First-principles data

| Formula | Symmetry | System | Functional | Remark | E_form [eV] |
|---|---|---|---|---|---|
| Ni6BSi2 | P31m | neutral Si vacancy defect, 27-atom supercell, elemental reference states | r2SCAN+rVV10 | - | 3.04 |
| MgCd5S4Te2 | P3m1 | neutral S vacancy (site 2 of 4), 36-atom cell, from the pure elements | r²SCAN | - | 3.30 |
| Cd5Hg2Se7 | P1 | neutral antisite Hg on the Se sublattice (site 5 of 7), 28-atom supercell, elemental reference states | GGA-PBEsol | - | 2.79 |
| r-boron nitride | - | neutral native B interstitial, 50-atom supercell, B-rich conditions | r2SCAN+rVV10 | - | 6.81 |
| ZrNi4P2 | P42/mnm | neutral Zr vacancy defect, 28-atom supercell, elemental reference states | AM05 | doubtful: it includes the strain energy of another functional's geometry | 4.06 |
| CaAl2As2 | R-3m | neutral antisite As on the Al sublattice, 65-atom supercell, elemental reference states | r2SCAN+D4 | doubtful: it includes the strain energy of another functional's geometry | 2.05 |
| NaAuS2O8 | P21/c | neutral O vacancy defect (site 1 of 4), 48-atom supercell, elemental reference states | r2SCAN+rVV10 | doubtful: it includes the strain energy of another functional's geometry | 2.55 |
| Sr2Pt4PdGa3 | P-4m2 | neutral Pt vacancy defect (site 3 of 3), 30-atom supercell, elemental reference states | HSE06 | doubtful: it includes the strain energy of another functional's geometry | 0.79 |
| ordered NbW0.5Mo0.5Se4 | P-6m2 | neutral antisite W on the Se sublattice (site 3 of 4), 36-atom supercell, elemental reference states | HSE06+D3(BJ) | doubtful: it includes the strain energy of another functional's geometry | 5.12 |
| ordered In0.375Ga0.625Se0.5S0.5 | P1 | neutral Se vacancy defect (site 1 of 4), 32-atom supercell, elemental reference states | SevenNet-0 (machine-learned potential) | doubtful: it includes the strain energy of another functional's geometry | 1.47 |
| ordered Mg0.375Zn0.625O | R3m | neutral Zn vacancy defect (site 2 of 5), 48-atom supercell, elemental reference states | MACE-MPA-0 (machine-learned potential) | - | 4.62 |
| Cu3AsSe4 | Pmn21 | neutral Se interstitial, 32-atom cell, from the pure elements | LDA | doubtful: it includes the strain energy of another functional's geometry | 1.03 |
| ordered Sr0.25Ca0.75Zn2 | P3m1 | neutral antisite Sr on the Ca sublattice (next to 3 Ca, 1 Sr and 12 Zn), 36-atom supercell, elemental reference states | r2SCAN+SOC | - | 0.35 |
| Ba3Ti2SnO9 | Cmm2 | neutral native O interstitial, 30-atom supercell, elemental reference states | r²SCAN | - | 1.72 |
| Sn3PtS8 | R-3m | neutral Sn-on-S antisite (next to 1 Pt and 2 Sn), 24-atom cell, from the pure elements | LDA | doubtful: it includes the strain energy of another functional's geometry | 1.29 |
| Ti2WTa2C5 | R3m | neutral antisite Ti on the W sublattice, 40-atom supercell, elemental reference states | PET-MAD-S 1.6 (machine-learned potential) | - | -2.87 |